First-principles data

Calculations on Mn2FeTe3 (Pmmn) with r2SCAN+rVV10 yield a largest atomic moment of 4.10 μB, a magnetisation of 0.00 T and a lead of parallel spins over the best other order of -277 meV per magnetic atom. With PBE, we obtain for Ta3CrSe6 (No. 182) a largest atomic moment of 2.91 μB, a magnetisation of 0.18 T, a size of the spin polarisation at Fermi level of 85 % and a lead of parallel spins over the best other order of 26 meV per magnetic atom. Calculations on NiS4 (No. 10) with HSE06+D3 yield a largest atomic moment of 1.18 μB and a magnetisation of 0.12 T. With r2SCAN+U, we obtain for Ru2Co3Br12 (No. 157) (remark: the magnetic order is undecided) a largest atomic moment of 2.67 μB, a magnetisation of 0.17 T, a size of the spin polarisation at Fermi level of 100 % and a lead of parallel spins over the best other order of -1 meV per magnetic atom. Calculations on GaFe3F12 (No. 167) with PBEsol yield a largest atomic moment of 3.80 μB, a magnetisation of 0.00 T and a lead of parallel spins over the best other order of -209 meV per magnetic atom. With r2SCAN+U, we obtain for Ni3Ca2F12 (No. 146) a largest atomic moment of 1.73 μB, a magnetisation of 0.00 T and a lead of parallel spins over the best other order of -18 meV per magnetic atom. Calculations on AlRhCoNb (No. 216) with r2SCAN yield a largest atomic moment of 1.66 μB, a magnetisation of 0.41 T, a size of the spin polarisation at Fermi level of 99 % and a lead of parallel spins over the best other order of 32 meV per magnetic atom. Calculations on FeTlO2 (No. 146) with r2SCAN+U yield a largest atomic moment of 3.72 μB, a magnetisation of 0.00 T and a lead of parallel spins over the best other order of -262 meV per magnetic atom.